DFT results

Formula  System  Theory  Remark  Energy of dissociation at 0 K [eV]
the gas-phase dissociation AlCl(NH2)⁺ → Al(NH2) + Cl⁺  -  ωB97M-V//ωB97X-D3(BJ)  not checked against measurements  8.99
gas-phase dissociation B(SMe)3⁺ → B(SMe)2⁺ + SMe  -  ωB97M-V//ωB97X-D3(BJ)  not checked against measurements  1.86
the gas-phase dissociation GeF4(OH2)⁺ (in loosely held pieces) → GeF3(OH2) + F⁺  -  ωB97M-V//ωB97X-D3(BJ)  not checked against measurements; DFT may falsely share the charge between the ion's pieces  10.66
gas-phase dissociation CH2tBu⁺ (rearranged) → tBu + CH2⁺  parent molecule: neopentyl radical  ωB97M-V//ωB97X-D3(BJ)  not checked against measurements  7.94
gas-phase dissociation NbEtCl4⁻ → NbEtCl3⁻ + Cl  -  ωB97M-V//ωB97X-D3(BJ)  not checked against measurements  3.85
gas-phase dissociation Ge(O)Me⁺ → GeMe + O⁺  -  ωB97M-V//ωB97X-D3(BJ)  not checked against measurements  10.27
gas-phase dissociation GeMe2(OMe)⁻ → GeMe2 + OCH3⁻  -  ωB97M-V//ωB97X-D3(BJ)  not checked against measurements; a structure keeps a stray imaginary mode  2.66
gas-phase dissociation GaHEt⁻ → GaH + C2H5⁻  -  ωB97M-V//ωB97X-D3(BJ)  not checked against measurements  2.54
gas-phase dissociation ScCl2(NHMe)⁻ → ScCl2 + NHMe⁻  -  ωB97M-V//ωB97X-D3(BJ)  not checked against measurements; unsure, as CCSD(T) disagrees  4.76
unimolecular decomposition of the free GeHFCl cation to Cl + GeHF⁺  -  ωB97M-V//ωB97X-D3(BJ)  not checked against measurements  3.75
gas-phase dissociation Ta(NtBu)(OH)2⁺ → Ta(OH)2⁺ + NtBu  -  ωB97M-V//ωB97X-D3(BJ)  not checked against measurements; a ground state's spin is unsure  5.71
gas-phase dissociation AlMe(NCO)⁺ → AlMe + NCO⁺  -  ωB97M-V//ωB97X-D3(BJ)  not checked against measurements  8.60
unimolecular decomposition of the free CrOBr₂ cation to O + CrBr₂⁺  -  ωB97M-V//ωB97X-D3(BJ)  not checked against measurements; unsure, as CCSD(T) disagrees; spin-contaminated  3.56
gas-phase dissociation Nb(NtBu)F2⁺ → Nb(NtBu)F + F⁺  -  ωB97M-V//ωB97X-D3(BJ)  not checked against measurements  16.21
the gas-phase dissociation Ni(CO)3(py)⁺ → Ni(CO)3⁺ + pyridine  py: pyridine  ωB97M-V//ωB97X-D3(BJ)  not checked against measurements; far from the other functionals; the double hybrid and the other functionals disagree  1.81
the gas-phase dissociation CoF(OH)⁺ → Co(OH) + F⁺  -  ωB97M-V//ωB97X-D3(BJ)  not checked against measurements; spin-contaminated  12.52
the gas-phase dissociation c-C4HF7⁺ (rearranged) → c-C4F7⁺ + H  parent molecule: heptafluorocyclobutane  ωB97M-V//ωB97X-D3(BJ)  not checked against measurements  3.24
gas-phase dissociation Ge(OH)(OiPr)⁻ → Ge(OH)⁻ + OiPr  -  ωB97M-V//ωB97X-D3(BJ)  not checked against measurements  3.63
gas-phase dissociation AcOMe⁺ → CH3OCO⁺ + CH3  parent molecule: methyl acetate  ωB97M-V//ωB97X-D3(BJ)  not checked against measurements  1.32
the gas-phase dissociation CHF2Cl⁺ → CF2Cl + H⁺  -  ωB97M-V//ωB97X-D3(BJ)  not checked against measurements; may be wrong, to judge by measurements  5.89
gas-phase dissociation RhCp(CNMe)⁻ → RhCp⁻ + CNMe  CNMe: methyl isocyanide  ωB97M-V//ωB97X-D3(BJ)  not checked against measurements  2.24
the gas-phase dissociation RuCl(NH2)⁺ → Ru(NH2) + Cl⁺  -  ωB97M-V//ωB97X-D3(BJ)  not checked against measurements  8.50
gas-phase dissociation NEt⁻ → C2H5⁻ + N  parent molecule: ethylnitrene  ωB97M-V//ωB97X-D3(BJ)  not checked against measurements  3.65
loss of NCO⁺ from gaseous SiH(NCO)⁺ to leave neutral SiH  -  ωB97M-V//ωB97X-D3(BJ)  not checked against measurements  7.62